First-principles data

Compound  Space group  Case  Functional  Result
trigonal IrTa2O6  No. 164  -  DFT (LDA)  N(E) within ~0.2 eV of E_F 0.502 states/eV per atom
tetragonal InAu2Zr3  No. 123  +1% uniaxial strain parallel to [001]  DFT (LDA)  N(E) within ~0.2 eV of E_F 0.825 states/eV per atom; uniaxial stress (tension positive) 0.638 GPa